Calculated properties

## aluminum nitride AlN, Ga dopant on an Al site, neutral charge state
r2SCAN meta-GGA results
separation between the gallium atom and each of its 3 nearest nitrogen atoms: 1.94 Å
stretching force constant between gallium and each of its 3 nearest nitrogen atoms: 8.6 eV/Å²
distance between Ga and its 4th closest N neighbour: 1.95 Å
spring constant along the line from gallium to the 4th closest nitrogen atom: 7.7 eV/Å²